Calculated properties

Formula  Symmetry  Functional  Remark  Highest zone-center phonon frequency [cm-1]
hexagonal MoGaB4  P6/mmm  MACE-MPA-0 (machine-learned potential)  without LO-TO splitting  788